Compound & Case & Theory & Remark & Energy change on reactive adsorption of the gas-phase molecule (negative if exothermic) [eV] \\
\hline
ZrCp(NMe2)3 adsorbed on dried amorphous SiO2, with strained, exposed Si and 1.4 free OH per nm² & coverage 0.69 per nm², reacted: split into ZrC9H17N2 (on O) and C2H6N (on Si), 1 Zr-N bond opened & ωB97M-V//r²SCAN+rVV10 & the same calculation in r2SCAN+rVV10 missed its lab check; one small patch, and a learned potential made the glass; the surface is metastable, as it has a lower form; other products may be lower & -4.02 \\
NH2 adsorbed on H-terminated Si(100)-(2×1) with one H per dimer atom & coverage 0.85 per nm², reacted: its N on 2 Si, inserted into a surface bond, and in the surface 1 Si-Si bond opened & r²SCAN+rVV10 & not checked against measurements; electrons probably enter the slab's conduction band, so it's sensitive to the cell and method; other products may be lower & -2.10 \\